Crystal, Space group, Method, Cell length a [Å], Unit cell dimension b [Å], c lattice constant [Å], Density ρ [g/cm3], Average nearest-neighbor distance ⟨d_NN⟩ [Å], Shortest Ga–X distance (X in the first shell) [Å]
orthorhombic AlGa2InSb4, Pmm2, DFT-PBE, 4.471, 18.07, 6.282, 5.026, 2.721, 2.697